DFT results

Si4O5N2 on (001)-oriented Si, Si atom (bonded to 2 O at 1.63 Å, 1 N at 1.71 Å and 1 S at 2.10 Å; bonded to the added S; 2.7 Å into the amorphous Si4O5N2 from the interface) at an N dangling bond (backed by two Si) with S in place of the N (charge 0; 4.0 Å into the amorphous Si4O5N2 from the interface) in a stack by HSE06 ΔSCF (remark: atoms' shifts narrowly missed their lab check; one small model of the interface; the frozen core made Si's shifts 12% too large in test molecules; includes this model's interface dipole) → ΔE_B(Si 2p) referenced to the mean E_B inside the Si without the defect 3.02 eV
HfO2/SiO2/(001) Si heterostructure, Si atom (bonded to 1 H at 1.50 Å, 2 O at 1.63 to 1.65 Å and 1 Si at 2.41 Å; bonded to the added H; 0.4 Å into the amorphous SiO2 from the Si/SiO2 interface at the channel's upper face) at interstitial H (charge -1; 1.4 Å into the amorphous SiO2 from the Si/SiO2 interface at the channel's upper face) in a stack by PBEsol ΔSCF on HSE06 geometries (remark: atoms' shifts narrowly missed their lab check; one small model of the interface; the frozen core made Si's shifts 12% too large in test molecules) → Si 2p binding energy shift with respect to the same atom without the defect -0.30 eV, initial-state contribution to the Si 2p core-level shift relative to the same atom without the defect -0.54 eV, final-state term of ΔE_B(Si 2p) relative to the same atom in the defect-free model 0.24 eV